TiVRhGa in F-43m, Ru substituting for Rh, 1 in 8 by HSE06 (remark: doubtful: the moment doesn't fit the electron count, so bands are partly filled on this k-mesh) => calculated widest gap near the Fermi level 0.637 eV, calculated gap between filled and empty levels 0.000 eV, net spin moment of the cell 23.75 μB, largest spin moment on one atom 2.469 μB
Ag<sub>4</sub>Sr in I4/mmm by r2SCAN+SOC => volume 23.2 Å³/atom
4H-ZnS, Sb dopant on a Zn site (SbZn) (site 2 of 2), 6.25% Sb by r2SCAN0 => calculated widest gap near the Fermi level 1.492 eV, calculated gap between filled and empty levels 0.000 eV, net spin moment of the cell 1 μB, largest spin moment on one atom 0.316 μB; vs lab value: undoped ZnS (4H, P63mc): band gap = 3.85 eV
Ti5TaIn4 in P4/mmm, neutral Ta vacancy, 40-atom cell, from the pure elements by r²SCAN => defect formation energy 2.42 eV
Ga2PBi in I-42d, neutral Bi vacancy, 32-atom cell, from the pure elements by WC (remark: doubtful: it includes the strain energy of another functional's geometry) => defect formation energy 2.22 eV
Ni<sub>3</sub>Pt<sub>2</sub>Co (10-10) surface in P-3m1, 4.6 Å film by LDA => work function 5.16 eV
ZnNiTi<sub>4</sub> in P4/mmm by PET-OMat-S (machine-learned potential) => shear modulus (Hill average) 48.82 GPa, Young's modulus (Hill average) 128.6 GPa, elastic constant C11 181.8 GPa, elastic constant C12 72.09 GPa, elastic constant C13 104.5 GPa, elastic constant C33 130.7 GPa
Zn4Sn4AsP5Sb2 in P1 by SevenNet-0 (machine-learned potential) => transverse speed of sound in a polycrystal 1.900 km/s, elastic Debye temperature 216.0 K